Task: estimate the r²SCAN+rVV10 result for the reaction Ru(acac)2(CO)2 → C12H13O6Ru* + H* (by C-H scission, with the H going to the surface's N; Ru(acac)2(CO)2 = bis(acetylacetonato)dicarbonylruthenium) at a full inhibitor layer of bis(dimethylamino)dimethylsilane (bound by SiMe2(NMe2)2 → SiC4H12N* + C2H6N*; 1.1 per nm²) on TiN (100), bare (1.78 nm² periodic slab model).
Answer: Bader charge of the reacting Ti atom at the transition state 1.85 e, Bader charge of the reacting N atom at the transition state -1.72 e, Bader charge of the reacting C atom at the transition state -0.32 e and Bader charge of the reacting H atom at the transition state 0.34 e